DFT results

We ran DFT (r2SCAN) on SrRuTeO6 (space group P312, No. 149) and found that its energy offset ΔE to the next same-spin valence band is 0.66 eV.
We ran r2SCAN+U on Rh2O3(II)-type Cr2O3 and found that its energy offset ΔE to the next same-spin valence band is 0.00 eV.
We ran r2SCAN+U+rVV10 on Na2Mn2(C2O4)(SO3)2·2H2O (space group C2/c, No. 15) and found that its energy offset ΔE to the next same-spin valence band is 0.00 eV.
When Cs2GdErTe4 (space group P-3m1, No. 164) is calculated with r2SCAN+rVV10, the energy offset ΔE to the next same-spin valence band is 0.00 eV.